Computed values

The (10-10) surface of hexagonal Al2Ir (P-62m) (18.4 Å thick film) was studied in TM, where its average DOS within approximately ±0.2 eV of the Fermi level equals 0.340 states/eV per atom.